Calculated properties

Compound  Symmetry  System  Functional  Result
CHf4P4  I4/mmm  -3.6% biaxial strain in the (001) plane, other dimensions held  DFT (PBE)  energy relative to the unstrained cell 52.46 meV/atom; mean in-plane stress, positive in tension -10.48 GPa
Ca2CdGeO5  Pmm2  +1.5% shear strain between [100] and [001]  DFT-LDA  energy relative to the unstrained cell 0.080 meV/atom; shear stress 0.098 GPa
Mg2SSe5Zn4  P3m1  +0.8% biaxial strain in the (0001) plane  PW91  energy relative to the unstrained cell 0.858 meV/atom; mean in-plane stress, positive in tension 0.814 GPa
ordered In0.5Ga0.5N  P3m1  +2% biaxial strain in the (0001) plane, other dimensions held  DFT (PBE)  energy relative to the unstrained cell 10.40 meV/atom; mean in-plane stress, positive in tension 5.909 GPa
antiferrodistortive strontium titanate  -  +1.5% uniaxial strain along [001]  PET-OMat-S (machine-learned potential)  energy relative to the unstrained cell 1.962 meV/atom; uniaxial stress, positive in tension 3.391 GPa
CN2TeZn6  Pmn2_1  +1.2% biaxial strain in the (100) plane  PET-MAD-S 1.6 (machine-learned potential)  energy relative to the unstrained cell 1.162 meV/atom; mean in-plane stress, positive in tension 0.895 GPa
CNNbTa  Cm  +1.2% uniaxial strain along [100]  PET-MAD-S 1.6 (machine-learned potential)  energy relative to the unstrained cell 1.801 meV/atom; uniaxial stress, positive in tension 4.323 GPa
SSeW  P-3m1  +1.5% uniaxial strain along [11-20]  CHGNet 0.3.0+D3(BJ) (machine-learned potential)  energy relative to the unstrained cell 1.287 meV/atom; uniaxial stress, positive in tension 1.486 GPa
ordered Sn0.25Si0.75  R3m  +4.5% biaxial strain in the (0001) plane  GFN1-xTB (tight binding)  energy relative to the unstrained cell 38.10 meV/atom; mean in-plane stress, positive in tension 5.054 GPa
InGa2As3  P3m1  +1.6% biaxial strain in the (10-10) plane, other dimensions held  vdW-DF-C09  energy relative to the unstrained cell 5.796 meV/atom; mean in-plane stress, positive in tension 2.183 GPa
GeSSe  -  sheet, -2.4% uniaxial strain in its plane, at right angles to a shortest lattice vector  PW91  energy relative to the unstrained cell 3.889 meV/atom; uniaxial stress, positive in tension -1.479 N/m
ordered Sc0.5In0.5N  P3m1  +1.5% biaxial strain in the (0001) plane  PET-OMat-S+D3(BJ) (machine-learned potential)  energy relative to the unstrained cell 3.849 meV/atom; mean in-plane stress, positive in tension 2.608 GPa
ordered Si0.5Ge2.5N4  I-4  -2% biaxial strain in the (001) plane  PET-OMAD-S (machine-learned potential)  energy relative to the unstrained cell 6.795 meV/atom; mean in-plane stress, positive in tension -4.823 GPa
Al2PAs  R3m  +2.25% biaxial strain in the (11-20) plane, other dimensions held  DFT (PBE)  energy relative to the unstrained cell 12.12 meV/atom; mean in-plane stress, positive in tension 3.713 GPa
CoCuNi6  P4/mmm  +1.6% uniaxial strain along [001]  MACE-MPA-0 (machine-learned potential)  energy relative to the unstrained cell 1.391 meV/atom; uniaxial stress, positive in tension 2.569 GPa
aluminum antimonate (AlSbO4)  P3_121  +3% biaxial strain in the (0001) plane, other dimensions held  DFT (PBE)  energy relative to the unstrained cell 3.920 meV/atom; mean in-plane stress, positive in tension 1.332 GPa
BaO6PbSn2  Amm2  -1.5% biaxial strain in the (100) plane  DFT (PBEsol)  energy relative to the unstrained cell 6.057 meV/atom; mean in-plane stress, positive in tension -4.798 GPa
CaMnO2  C2/m  -1.6% biaxial strain in the (001) plane  PET-OMat-S (machine-learned potential)  energy relative to the unstrained cell 5.082 meV/atom; mean in-plane stress, positive in tension -4.089 GPa
Ge3Si  R3m  +3.6% shear strain between [0001] and [11-20]  DFT-LDA  energy relative to the unstrained cell 4.280 meV/atom; shear stress 1.744 GPa
N5V4Zr  Immm  +2.4% uniaxial strain along [100]  MACE-MPA-0 (machine-learned potential)  energy relative to the unstrained cell 3.707 meV/atom; uniaxial stress, positive in tension 5.245 GPa
wurtzite AlSb  P63mc  +0.8% biaxial strain in the (0001) plane  DFT (PBEsol)  energy relative to the unstrained cell 1.347 meV/atom; mean in-plane stress, positive in tension 0.935 GPa
AlAs2In2Sb  Imm2  +1.2% biaxial strain in the (010) plane  DFT (PBEsol)  energy relative to the unstrained cell 2.471 meV/atom; mean in-plane stress, positive in tension 1.263 GPa
BaO6SnSrTi  F-43m  -4.5% biaxial strain in the (001) plane  rigid-ion Morse (force field)  energy relative to the unstrained cell 50.88 meV/atom; mean in-plane stress, positive in tension -15.07 GPa
C4Mo3Si2Ti3  P3m1  +1.6% biaxial strain in the (0001) plane  PET-OMAD-S (machine-learned potential)  energy relative to the unstrained cell 4.790 meV/atom; mean in-plane stress, positive in tension 3.993 GPa